At the scalar-relativistic CCSD(T) level, an isolated neutral Be–Hf atom pair (lowest-energy state found, with respect to the isolated atoms) (remark: not checked against measurements; lacks spin-orbit coupling, which matters here) shows an interaction energy (1.3 Å apart) of 10.42 eV, an interaction energy (1.4 Å apart) of 7.306 eV, an interaction energy (1.5 Å apart) of 5.269 eV, an interaction energy (1.6 Å apart) of 3.865 eV, an interaction energy (1.8 Å apart) of 2.036 eV and an interaction energy (2 Å apart) of 0.635 eV.
According to DFT (r2SCAN), an O atom (bonded to 1 In and 2 Ga; to 2 In and 2 Ga without the defect; 2.78 Å from the defect) at interstitial H (charge -1; as a hydroxyl; nearest metals Zn at 2.3 Å, Ga at 2.4 Å, Zn at 2.6 Å, Ga at 2.7 Å and Zn at 2.7 Å) in amorphous InGaZnO4 (remark: not checked against measurements; a learned potential made the glass; the structure isn't a minimum in HSE06; it may ionize in a larger cell; metals trap two of the electrons, and in HSE06 such forms are almost never as stable as charge +1; includes a lasting rearrangement of the glass; without the cell's charged background, about 0.2 eV higher per unit of positive charge; with the core hole its sign may differ) has an initial-state O 1s binding-energy shift (relative to its element's mean in the defect-free film) of -0.19 eV and an initial-state O 1s binding-energy shift (relative to the same atom without the defect) of -0.09 eV.
At the r²SCAN on HSE06 geometries level, Cr on Ga's site in β-Ga2O3 [C2/m] (charge 0, spin 3/2, on the Ga site with 6 O at a mean 2.00 Å, about Cs symmetry, nucleus: Cr with 6 O at 1.96 to 2.04 Å, part of the defect and with the most spin) (remark: transition-metal guests' couplings missed their lab check; the orbital term is left out, and may be large; in a test radical the isotropic part was over 25% off the all-electron value) shows an isotropic ⁵³Cr hyperfine coupling a of 28.0 MHz and an axial ⁵³Cr hyperfine coupling b (A∥ = a + 2b) of -0.71 MHz.
According to r²SCAN+rVV10, a C atom (in CH3In; bonded to 3 H and In) of the adsorbed product of the step O-H* + O-InMe2* → (O)2InMe* + CH4 (earlier: InMe3 binds at O-H and loses Me as CH4) on amorphous SiO2 with a surface OH density of 4.1 nm⁻² (surface coverage 0.69 nm⁻²) (remark: one small patch, and a learned potential made the glass; the surface is metastable, as it has a lower form; the product may have lower forms) has a bond length C-H of 1.09 Å, a bond length C-In of 2.11 Å and a height above the adsorbate-free surface's top heavy atom of 2.2 Å.
At the LAK on r²SCAN geometries level, InAs:Be (F-43m, N_Be = 2.8×10²⁰ cm⁻³, 1.56% of In sites) (regular array of uncharged dopant atoms, r2SCAN+rVV10-optimized cell of the undoped host, spin-orbit effects omitted) (remark: not checked against measurements) shows a band velocity relative to the undoped band's (corrected for the array's band folding, at the Fermi surface) of 0.98, a spectral weight kept by the unfolded band (at the Fermi surface) of 99 %, a share of the band on Be (at the Fermi surface) of 0.2 % and a share of the band on the replaced atom before doping (at the Fermi surface) of 0.4 %.
At the rev-vdW-DF2 level, the loss of one H atom from adsorbed CH3N to the Ir(111) surface, leaving CH2N* and H* (remark: this method missed its lab check) shows an activation barrier from the adsorbed reactant of 1.03 eV.
According to r²SCAN+rVV10//rev-vdW-DF2, decomposition of adsorbed Rh(PF3)3 to adsorbed Rh(PF3)2 and adsorbed PF3 on the Rh(111) surface (remark: this method puts whole depositions too far uphill; a bond is so stretched that an adsorbate may be little more than its pieces; the slab's lower magnetic state isn't used) has a reaction energy (each species adsorbed separately) of -0.04 eV.
At the B2GP-PLYP-D3(BJ)//ωB97X-D3(BJ) level, the gas-phase ion-pair formation e⁻ + Ru(allyl)2(CO)2 → Ru(allyl)(CO)2⁻ + allyl⁺ + e⁻ (remark: not checked against measurements) shows a thermochemical threshold energy at 0 K of 8.47 eV.